Simulation summary

Within rev-vdW-DF2//r2SCAN+rVV10, the etch step (*O)3SnF + H2O(g) → (*O)2SnF(OH)···*OH (H2O adding across the Sn-O back bond; Sn in place of the reacting Si atom) on (101)-oriented α-cristobalite SiO2 with 4.9 single surface silanol groups per square nanometer (1.63 nm² cell) (remark: r2SCAN+rVV10 missed its lab check on barriers) is found to have a ΔE‡ relative to the adsorbed reactants of 0.61 eV, a transition-state energy relative to the separated reactants of -0.26 eV and a reverse barrier of 0.31 eV. Within ωB97M-V//r2SCAN+rVV10, the etch step (*Si)SiF3 + H2O(g) → *SiH + SiF3(OH)(g) (H2O breaking the last Si-Si back bond; once the site has reacted with 2 HF) on Si(100)-(2×1), with one H on each dimer atom (1.18 nm² cell) (remark: r2SCAN+rVV10 missed its lab check on barriers) is found to have an intrinsic barrier from the adsorbed state of 1.63 eV, a transition-state energy relative to the separated reactants of 1.36 eV, a transition-state energy relative to the adsorbed products of 2.87 eV and an overall activation energy with desorption included, taken as the largest climb from any state to a later one of 1.63 eV.